At the GGA-PBE level, Ba2TiSnO6 (P4/mmm) (+1.2% uniaxial strain along [001]) shows a me* of 0.39 m_e.
At the GGA-PBE level, trigonal B3NP2 (P3m1, trigonal) (-0.75% [11-20] uniaxial strain) shows a me* of 0.42 m_e.
According to r²SCAN, monoclinic HfO8TiZr2 (P2, monoclinic) (+0.75% [010]/[001] shear strain) has a me* of 0.93 m_e.
Experimentally, unstrained ZnO (P63mc) has an electron mass of 0.29 m_e (single crystal, polaron mass, nearly isotropic, cyclotron resonance). At the DFT-LDA level, zincblende zinc oxide (+1.8% [001]/[110] shear strain) shows a me* of 0.12 m_e.
At the GGA-PBEsol level, orthorhombic O5SbTa (Amm2, orthorhombic) shows a me* of 0.47 m_e.
At the DFT-LDA level, trigonal Cd2MgSe6Zn3 (P31m, trigonal) (-1.2% [1-100] uniaxial strain) shows a me* of 0.09 m_e.
According to GFN1-xTB (tight binding), monoclinic B4GaP5 (Cm, monoclinic) (remark: doubtful) has a me* of 0.50 m_e.
According to rVV10, orthorhombic Mo3Se2Te6W (Imm2, orthorhombic) (+0.75% [001]/[100] shear strain) (remark: doubtful) has a me* of 0.79 m_e.
According to r²SCAN+D3(BJ), AlB3N3P (Pmm2) (remark: doubtful) has a me* of 0.56 m_e.
According to RPBE, chalcopyrite MgP2Sn has a me* of 0.14 m_e.
In the lab, SiO2 (amorphous) shows an electron mass of 0.5 m_e (film, tunnelling effective mass, thermally grown thin oxide, Fowler-Nordheim tunnelling). According to GLLB-SC, beta-cristobalite silica (Fd-3m, cubic) (+3.6% [001] uniaxial strain) has a me* of 0.62 m_e.
According to GGA-PBE, anti-Ruddlesden–Popper Ca4As2O (I4/mmm) (-1% uniaxial strain along [001]) has a me* of 0.27 m_e.
According to GGA-PBEsol, orthorhombic AlGaN2 (Pmc2_1, orthorhombic) has a me* of 0.25 m_e.
According to r²SCAN, tetragonal Mg2O6ScTa (P4/mmm, tetragonal) has a me* of 0.34 m_e.
According to GGA-PBE, monoclinic Al2In3N6Sc (Cm, monoclinic) has a me* of 0.18 m_e.
According to GGA-PBE, Ca2ZnN2 (I4/mmm) (+2.4% biaxial strain in the (001) plane, other dimensions held) (remark: doubtful) has a me* of 0.35 m_e.
As measured, CdS (P63mc) has an electron mass of 0.2 m_e (300 K). At the WC level, hexagonal cadmium sulfide shows a me* of 0.12 m_e.
In the lab, BaTiO3 (P4mm) shows an electron mass of 6.5 m_e. At the r²SCAN level, tetragonal barium titanate (P4mm, tetragonal) shows a me* of 0.67 m_e.
According to GGA-PBE, rhombohedral Mg2O6SnTi (R3, rhombohedral) has a me* of 0.79 m_e.
At the rVV10 level, tetragonal O4Sn3Zn (P4mm, tetragonal) (remark: doubtful) shows a me* of 0.73 m_e.
According to GGA-PBE, monoclinic AlLu4NbO10 (Cc, monoclinic) (+4.5% equibiaxial strain in (001)) has a me* of 0.49 m_e.
According to GGA-PBEsol, tetragonal O6Pb2SnTi (P4/mmm, tetragonal) (remark: doubtful) has a me* of 0.70 m_e.
According to r²SCAN, tetragonal AsGa4P2Sb (P-42m, tetragonal) has a me* of 0.09 m_e.
At the GLLB-SC level, rocksalt strontium selenide (Fm-3m, cubic) (+2% equibiaxial strain in (001)) (remark: doubtful) shows a me* of 0.42 m_e.
At the GGA-PBEsol level, monoclinic AsGe2P3Zn2 (C2, monoclinic) (under 1.5 GPa) (remark: doubtful) shows a me* of 0.36 m_e.
According to PBE+D3, MgHgZn3S5 (R3m) (remark: doubtful: the cell isn't fully relaxed) has a me* of 0.15 m_e.
At the SCAN level, CaB2PtO6 (R-3) (+0.5% biaxial strain in the (10-10) plane) (remark: doubtful) shows a me* of 2.37 m_e.
According to GGA-PBE, tetragonal La2MgO4 (I4/mmm, tetragonal) has a me* of 0.57 m_e.
According to GGA-PBEsol, monoclinic HfN2OZr (Cm, monoclinic) (+4.5% equibiaxial strain in (010)) has a me* of 2.20 m_e.
According to LDA (VWN), cubic magnesium telluride (F-43m, cubic) has a me* of 0.16 m_e.
At the WC level, monoclinic Cl5K3Rb2 (C2/m, monoclinic) shows a me* of 0.38 m_e.
At the WC level, rhombohedral CaF2HfO2 (R3m, rhombohedral) shows a me* of 1.61 m_e.